First-principles data

Formula & Space group & Case & Functional & Remark & Result \\
\hline
MnSn2SbO8 & Cmmm & v_{Sn}^{0}, 24-site supercell & DFT-PBEsol & - & mean density of states in a window of roughly ±0.4 eV centred on E_F 0.231 states/eV per atom; spin polarization around the Fermi energy 29.55 %; total spin magnetic moment of the cell 3.094 μB; largest local magnetic moment (spin contribution) 2.132 μB \\
TiHf2TaSe8 & P2/m & Bi_{Hf} (site 1 of 2), 1 in every 4 substituted & r²SCAN+D3(BJ)-ATM & - & mean density of states in a window of roughly ±0.4 eV centred on E_F 0.445 states/eV per atom \\
Mg3RhAl3Si2 & P31m & v_{Si}^{0}, 54-site supercell & HSEsol & doubtful & mean density of states in a window of roughly ±0.4 eV centred on E_F 0.258 states/eV per atom \\
YRh4Ga2Al & R-3m & v_{Rh}^{0} (14-fold site), 32-site supercell & hybrid DFT (HSE06) & - & mean density of states in a window of roughly ±0.4 eV centred on E_F 0.265 states/eV per atom \\
ZrTi3Zn8 & P3m1 & - & hybrid DFT (HSE06) & - & mean density of states in a window of roughly ±0.4 eV centred on E_F 0.341 states/eV per atom; spin polarization around the Fermi energy -8.27 %; largest local magnetic moment (spin contribution) 1.541 μB \\
Ta2Rh5Ni & Pbam & - & HSE12s & - & mean density of states in a window of roughly ±0.4 eV centred on E_F 0.471 states/eV per atom \\
Ba2Mg6Ga3 & P31m & v_{Ga}^{0}, 33-site supercell & DFT-PBEsol & - & mean density of states in a window of roughly ±0.4 eV centred on E_F 0.659 states/eV per atom \\
tetragonal Nb4N3 & - & - & HSEsol & - & mean density of states in a window of roughly ±0.4 eV centred on E_F 0.317 states/eV per atom \\